{"compound": "Pt3Si", "space_group": "Pm-3m", "method": "r²SCAN", "volume [Å³ per atom]": 14.6}
{"compound": "RbSiF5", "space_group": "Pna21", "method": "PBE0", "volume [Å³ per atom]": 15.0}
{"compound": "orthorhombic PdK₄Se₄", "space_group": "Ama2", "method": "r²SCAN+rVV10", "volume [Å³ per atom]": 33.8}
{"compound": "triclinic InTlSi₂Se₆", "space_group": "P1", "method": "r²SCAN+rVV10", "density [g/cm³]": 5.15, "energy above competing phases [meV/atom]": 8, "cohesive energy [eV/atom]": 3.66}